Simulation summary

At the r2SCAN+U+rVV10 level, F5OTl2W (space group I4mm) shows a V/N of 18 Å3/atom. According to DFT (r2SCAN), Mg7PdIn2 intermetallic (space group C2/c) has a mean Bader charge on magnesium atoms of 1.33 e, a mean Bader charge on palladium atoms of -4.46 e and a mean Bader charge on indium atoms of -2.43 e. At the DFT (r2SCAN) level, cesium magnesium zinc fluoride (Cs2MgZn3F12) (space group R-3m) shows a m(Zn) of 0.23 μ_B. According to hybrid DFT (HSE06), thallium calcium magnesium chloride (Tl2CaMgCl6) (space group C2/m) has a computed band-gap energy of 5.0 eV. At the DFT (r2SCAN) level, cesium sodium lead fluoride (Cs2NaPbF6) (space group Fm-3m) shows an E_f of -2.7 eV per atom. According to DFT (r2SCAN), Zr8Sn intermetallic (space group I4/mmm) has an orbital-resolved DOS at E_F for Zr 4d (eV⁻¹ per Zr atom) of 0.97, an orbital-resolved DOS at E_F for Sn 5s (eV⁻¹ per Sn atom) of 0.054 and an orbital-resolved DOS at E_F for Sn 5p (eV⁻¹ per Sn atom) of 0.19. At the r2SCAN+rVV10 level, cesium lithium arsenide (CsLi2As) (space group Pmmn) shows a shortest Li–As distance of 2.60 Å and a shortest Cs–Li distance of 3.51 Å. At the DFT (r2SCAN) level, Sc5Zn4Ga intermetallic (space group P4/mmm) shows an average interband ε₂ between 800 and 2500 nm of 13. According to DFT (r2SCAN), Sr2Zn3In intermetallic (space group Cm) has a spectral reflectance R(λ) at 450 nm of 52 %, a spectral reflectance R(λ) at 550 nm of 63 %, a spectral reflectance R(λ) at 633 nm of 65 % and a spectral reflectance R(λ) at 650 nm of 65 %. According to r2SCAN+rVV10, C2H9N4NaO3S (space group P-1) has a C45 of -0.7 GPa, a C46 of -1.0 GPa and a C56 of -0.1 GPa. At the r2SCAN+rVV10 level, barium iridium gold antimonide (BaIrAuSb2) (space group P4/nmm) shows an Im ε_inter at ħω = 3 eV of 9.2 and an Im ε_inter at ħω = 5 eV of 8.1. According to DFT (r2SCAN), Ba3CdTi2O8 (space group P-3m1) has an occupation n_5p per Ba atom of 6.0, a barium 5p band centre (filled states only, valence band top at zero) of -10.39 eV, an occupation n_4d per Cd atom of 10, a cadmium 4d band centre (filled states only, valence band top at zero) of -5.85 eV, an occupation n_3d per Ti atom of 2.2 and a titanium 3d band centre (filled states only, valence band top at zero) of -1.84 eV. According to r2SCAN+rVV10, potassium tin bromide (KSn2Br5) (space group I4/mcm) has a valence-band hole effective mass within the ab plane of 2.0 m_0 and a c-axis hole mass m_h,c of 1.5 m_0. At the DFT (r2SCAN) level, vanadium carbide (V3C2) (space group R-3c) shows an average atomic basin volume of vanadium from Bader analysis of 9.6 Å³ and an average atomic basin volume of carbon from Bader analysis of 11.1 Å³. According to DFT (r2SCAN), nickel iridium germanide (NiIr3Ge4) (space group Pm) has a C46 of 3.3 GPa. According to hybrid DFT (HSE06), rubidium potassium gold antimonide (RbK3Au2Sb2) (space group Pm) has a computed minimum vertical gap between the valence and conduction bands of 1.55 eV, a computed E_g (with SOC) of 1.40 eV and a computed minimum vertical band gap in the presence of SOC of 1.48 eV. At the hybrid DFT (HSE06) level, GeRuS (space group Pmn2_1) shows a computed minimum vertical gap between the valence and conduction bands of 1.71 eV and a computed E_g (with SOC) of 1.35 eV. At the r2SCAN+rVV10 level, W2MoSe2S4 (space group P-6m2) shows an electron effective mass for density of states calculations of 1.9 m_0, an effective density of states at the conduction band edge at 300 K of 6.7e+19 cm⁻³, an energy offset of the second conduction band from the first of 0.00 eV, a hole eff. mass of 0.84 m_0, an in-plane hole effective mass m*_h,∥ of 0.84 m_0 and a m*_DOS,h of 0.80 m_0. At the DFT (r2SCAN) level, Ag2SO4 (space group Fd-3m) shows an E_f of -0.9 eV per atom. Experiment gives Ag2SO4 (orthorhombic, Fddd) a formation enthalpy of -715 kJ/mol (298 K). According to DFT (r2SCAN), Y2ZrCu intermetallic (space group P4/mmm) has a σ_abs/V for a small spherical nanoparticle in water at λ = 400–700 nm of 20 μm²/μm³ and a σ_abs/V for a small spherical nanoparticle in water at λ = 700–1350 nm of 5.0 μm²/μm³. According to DFT (r2SCAN), BaO8P2Pu (space group C2/m) has an E_above_hull of 54 meV/atom, a cohesive energy (E_coh) of 5.89 eV per atom, a volumetric mass density of 5.16 g/cm³ and a heat of formation with spin-orbit effects included of -3.003 eV per atom. According to DFT (r2SCAN), Ti2MnCu intermetallic (space group Fm-3m) has an E_f of -0.1 eV per atom. At the DFT (r2SCAN) level, cerium protactinium uranium nitride (Ce2PaUN4) (space group P2/m) shows a V/N of 16 Å3/atom. At the r2SCAN+rVV10 shifted to the HSE06 gap level, C22H28N6O8Zn (space group P-1) shows an E_onset (direct absorption, α = 1/μm) of 3.69 eV, a computed absorption onset relative to the band gap of 0.00 eV, an E_onset (direct absorption, α = 10/μm) of 3.70 eV, an α at 589 nm (direct transitions only) of 0.00 per μm and an ideal solar conversion efficiency of a 0.5 micron thick PV cell without phonon-assisted absorption of 0.6 %. According to DFT (r2SCAN), TiNbCo intermetallic (space group Cmcm) has a real part of the relative permittivity at 633 nm of 2.0 and an Im(ε) at 633 nm of 34. At the DFT (r2SCAN) level, yttrium rhodium silicide (YRhSi3) (space group I4mm) shows a spectral reflectance R(λ) at 450 nm of 55 %, a spectral reflectance R(λ) at 550 nm of 54 %, a spectral reflectance R(λ) at 633 nm of 56 % and a spectral reflectance R(λ) at 650 nm of 56 %. At the r2SCAN+U+rVV10 level, RbTl3Mn2Cl9 (space group P-3m1) shows an orbital-resolved DOS at E_F for Tl 6s (eV⁻¹ per Tl atom) of 0.00, an orbital-resolved DOS at E_F for Tl 6p (eV⁻¹ per Tl atom) of 0.00, an orbital-resolved DOS at E_F for Mn 3d (eV⁻¹ per Mn atom) of 0.37 and an orbital-resolved DOS at E_F for Cl 3p (eV⁻¹ per Cl atom) of 0.16. At the DFT (r2SCAN) level, Hf2CuIn intermetallic (space group I4/mmm) shows an Im ε_inter at ħω = 3 eV of 14 and an Im ε_inter at ħω = 5 eV of 10. According to DFT (r2SCAN), Zr6RhSb2 (space group P-62m) has an intraband plasma frequency of 3.33 eV, a Fermi-surface rms average of v_F of 3.88 ×10⁵ m/s, a ρ_0 × λ of 17.5 ×10⁻¹⁶ Ω m², a lowest free-carrier plasma energy of 2.06 eV, a highest plasma frequency ω_p in any direction of 4.99 eV and a ρ × λ (best axis) of 8.14 ×10⁻¹⁶ Ω m². According to r2SCAN+SOC, magnesium osmium oxide (MgOsO4) (space group Cmmm) has a SOC-induced valence-band spin splitting of 0.00 meV, a spin-splitting coefficient α_VB of 0.00 eV Å, a spin splitting of the conduction band of 0.00 meV and a CB spin-splitting coefficient α of 0.00 eV Å. According to r2SCAN+rVV10, barium bismuth fluoride (BaBi2F12) (space group P-1) has an electron effective mass along a direction 2° from [111] of 0.93 m_0, an electron effective mass at 25° from the a axis of 1.0 m_0 and an effective electron mass along a direction 16° from [010] of 1.1 m_0. At the DFT (r2SCAN) level, GeLaS3 (space group Pna2_1) shows an electric field gradient (EFG) V_zz at lanthanum nuclei of 7.59 ×10²¹ V/m², an asymmetry parameter η of the La EFG tensor of 0.74, a magnitude of e²qQ/h at the La site of 37.8 MHz, a highest-frequency La NQR line of 7.62 MHz, an electric field gradient (EFG) V_zz at germanium nuclei of 4.77 ×10²¹ V/m² and an asymmetry parameter η of the Ge EFG tensor of 0.88.